First-principles data

[r2SCAN+D3(BJ)] tetragonal AgBO2 (I-42d, No. 122), hydrogen-on-oxygen substitution, 1/16 substitution: substitution energy E_sub = 4.15 eV
[HSE06] hexagonal MgCN2 (P63/mmc, No. 194), boron-on-carbon substitution, doped with 25% boron: calculated energy of the lowest unoccupied state relative to the highest occupied state = 0.000 eV
[HSE06] SrYSe2F (P4/nmm), (100) surface, 6.1 Å film: calculated band gap Eg = 0.27 eV
[PET-MAD-S 1.6 (machine-learned potential)] tetragonal CdAs2 (P41212, No. 92), neutral hydrogen in an interstitial position, 24-atom cell, As-rich growth conditions: ΔEf = 1.05 eV